When a full inhibitor layer of CF3COOH (bound by CF3COOH → C2OF3* + O* + ½ H2) on bare W(110) slab (3.4 molecules per nm² in a 1.48 nm² surface cell) is calculated with optB88-vdW//r2SCAN+rVV10 (remark: r2SCAN+rVV10 missed its lab check on layers' densities and losses; the first product reacted further), the mean reaction energy per molecule is -3.83 eV and the reaction energy of putting back the most weakly held molecule is -3.30 eV.